Computed values

Crystal, Symmetry, System, Functional, Computed band gap [eV], measured
TiSn3O8, Immm, -, HSE06, 3.82, -
Au9Li, Pmmm, -, HISS, 0.00, -
Ti3Nb, Pmmn, +2.25% shear strain between [100] and [010], r2SCAN, 0.00, "unstrained Ti3Nb (phase not stated): band gap 0 eV (a metal, no gap)"
NiCu5, Cmmm, -, PBEsol, 0.00, -